[OFR2] Ti-Fe-Ru-Rh compound Ti6FeRuRh4 in I4/mmm (remark: doubtful: it includes the strain energy of another functional's geometry): alloy formation enthalpy from the P4/mmm parent compounds Ti3FeRh2 and Ti3RuRh2 = 5.466 meV per atom